Calculated properties

With r²SCAN+rVV10, we obtain for AgCd2InSe4 [I-42m] a magnetic moment of 0.00 μB/atom.